Task: estimate the r2SCAN+rVV10 result for an isolated slab with 3 metal-atom layers built from bulk P42/nmc ZrO₂ in the (101) orientation (indexed using lattice constants 3.6 × 3.6 × 5.2 Å, uncoated, variable-cell relaxation in plane, as-cut area basis) (remark: not checked against measurements; the film left that phase as it relaxed, and what it became depends on the search).
Answer: average bond length d_avg in cation layer 1 from the surface (mean of both sides of the slab) 2.170 angstrom and average bond length d_avg in cation layer 2 from the surface (mean of both sides of the slab) 2.169 angstrom